Computed values

Within r2SCAN meta-GGA, monoclinic MgPb2SnS4 in C2/m, #12 is found to have a bulk modulus of 57 GPa.
Within r2SCAN meta-GGA, tetragonal La2Rh4GaAl3 in P-4m2, #115 is found to have a bulk modulus of 120 GPa.